Simulation summary

We ran vdW-DF3-opt2 on the (001) surface plane of Sc3BiTe2 (Immm) (18.6 Å thick layer) and found that its density of states within about 0.2 eV of the Fermi level is 0.809 states/eV per atom.